At the r2SCAN with HSE06's shift level, a-Si52N48 (at.%, density 2.558 g/cm³) (remark: a learned potential made the glass; this method failed a lab check: refractive index) shows a RI at 633 nm of 2.496.

According to r2SCAN with HSE06's shift, amorphous B41N30H29 at 2.492 g/cm³ (remark: a learned potential made the glass; this method failed a lab check: refractive index) has a RI at 633 nm of 2.331.

At the r2SCAN with HSE06's shift level, a-(In2O3)0.658(SnO2)0.291(Ga2O3)0.051 (remark: a learned potential made the glass) shows a RI at 633 nm of 2.132.

At the r2SCAN with HSE06's shift level, a-(In2O3)0.239(SnO2)0.387(ZnO)0.323(Al2O3)0.052 (remark: a learned potential made the glass) shows a RI at 633 nm of 2.065.

At the r2SCAN with HSE06's shift level, amorphous In72Ga28 oxide (remark: a learned potential made the glass) shows a RI at 633 nm of 2.076.

According to r2SCAN with HSE06's shift, amorphous Zn64Sn31Ga5 oxide (remark: a learned potential made the glass) has a RI at 633 nm of 2.078.

At the r2SCAN with HSE06's shift level, a-Si46C15N39 (at.%, density 2.972 g/cm³) (remark: a learned potential made the glass; this method failed a lab check: refractive index) shows a RI at 633 nm of 2.395.

At the r2SCAN with HSE06's shift level, a-(ZnO)0.494(Ga2O3)0.176(SnO2)0.329 (remark: a learned potential made the glass) shows a RI at 633 nm of 2.015.

According to r2SCAN with HSE06's shift, amorphous Si65B27La8 oxynitride with 24% N (remark: a learned potential made the glass) has a RI at 633 nm of 1.660.

At the r2SCAN with HSE06's shift level, a-Si42C58 (at.%, density 2.608 g/cm³) (remark: a learned potential made the glass; this method failed a lab check: refractive index) shows a RI at 633 nm of 2.947.

At the r2SCAN with HSE06's shift level, a-(In2O3)0.852(HfO2)0.148 (remark: a learned potential made the glass) shows a RI at 633 nm of 2.132.

According to r2SCAN with HSE06's shift, amorphous B42N37H21 at 2.910 g/cm³ (remark: a learned potential made the glass; this method failed a lab check: refractive index) has a RI at 633 nm of 2.221.

According to r2SCAN with HSE06's shift, a-(SiO2)0.876(P2O5)0.067(La2O3)0.056 (remark: a learned potential made the glass) has a RI at 633 nm of 1.535.

According to r2SCAN with HSE06's shift, a-(SiO2)0.707(La2O3)0.22(ZnO)0.073 (remark: a learned potential made the glass) has a RI at 633 nm of 1.749.

At the r2SCAN with HSE06's shift level, a-(SnO2)0.615(ZnO)0.286(Ga2O3)0.06(In2O3)0.038 (remark: a learned potential made the glass) shows a RI at 633 nm of 2.063.